Calculated properties

Crystal & Space group & Functional & Remark & Heat of formation [eV atom⁻¹] \\
\hline
Hg2SnF6 & P-31m & PBE+D3 & doubtful: it includes the strain energy of another functional's geometry & -1.7 \\
TaMoS$_{4}$ & #187 & rVV10 & - & -1.0 \\